Formula; Symmetry; Theory; Formation energy per atom [eV per atom]
CaGe₂LaPt₅; No. 123; r2SCAN; -0.89
AsCeS; No. 62; r2SCAN; -1.83
BaFe2N2; Ibam; r2SCAN; -0.44
CLiO₇PZr; No. 4; r2SCAN; -2.51
Co₂Ga₃Hf₃Ni; No. 189; r2SCAN; -0.58
CeI₈Li₂; No. 12; r²SCAN+rVV10; -1.01
BrClH₂O₂V₂; No. 156; r²SCAN+U+rVV10; -1.47
AgPu₂Rb₃S₆; No. 12; r²SCAN+rVV10; -1.51
GeNi₂Rh; No. 4; r2SCAN; -0.25
Au₂CsPSe₄; No. 23; r²SCAN+rVV10; -0.42
Mg₂Ni₃Sc₃; No. 193; r2SCAN; -0.28
BaCrN₂; No. 64; r2SCAN; -0.97
Au₃MgZn₂; No. 123; r2SCAN; -0.36
C22H32S4; P-1; r²SCAN+rVV10; -0.07
AgCuF₈Ni₂; No. 65; r²SCAN+U; -1.91
Al₁₆Co₃Y₄; No. 123; r2SCAN; -0.48
BrI₆Nb₃Te; No. 156; r²SCAN+rVV10; -0.71
Al₂FeSc₈; No. 12; r2SCAN; -0.15
Ge₄Sc₂Ti₃; No. 14; r2SCAN; -0.86
Hf₅InRu₄; No. 123; r2SCAN; -0.70
Au₂SrZn₄; No. 136; r2SCAN; -0.43
CuPrRaS₃; No. 63; r²SCAN+rVV10; -1.91
AlMg₂Pd₃; No. 164; r2SCAN; -0.80
FeMg₂Y₂; No. 139; r2SCAN; 0.02